DFT results

Compound	Case	Method	Remark	O-H separation at the saddle point for the dissociating bond [Å]	Transition-state imaginary-mode wavenumber with immobile slab atoms, sign dropped [cm⁻¹]	Bader charge on the adsorbate in the transition state (net) [e]	ZPE correction to Ea,fwd [eV]
loss of one H atom from adsorbed CH3OH to the Rh(111) surface, leaving CH3O* and H*, at an oxygen precoverage of 11.9 atoms per nm²	cell cross-section 1.01 nm^2	rev-vdW-DF2	-	1.59	831	-0.15	-0.24
the reaction HCOOH* → HCOO* + H* on Ru(0001) precovered with 9.8 O per nm²	1.02 nm² cell	rev-vdW-DF2	-	1.76	99	-0.49	-0.17
CH3CH(CH3)OH* dissociation to CH3CH(CH3)O* and H* on C54-phase TiSi2(131) with mixed Si/Ti termination (indexed with a < b < c)	-	rev-vdW-DF2	-	1.31	1282	-0.39	-0.19
loss of one H atom from adsorbed H2O to the Ir(211) surface, leaving OH* and H*, at an oxygen precoverage of 9.1 atoms per nm²	cell cross-section 1.09 nm^2	rev-vdW-DF2	the layer has a lower arrangement that the search missed; the search may have missed a lower arrangement of the layer	1.60	501	-0.16	-0.16
CH3C(CH)OH_ads → CH3C(CH)O_ads + H_ads on aluminum-terminated NiAl(100)	-	rev-vdW-DF2	-	1.23	1280	-1.41	-0.17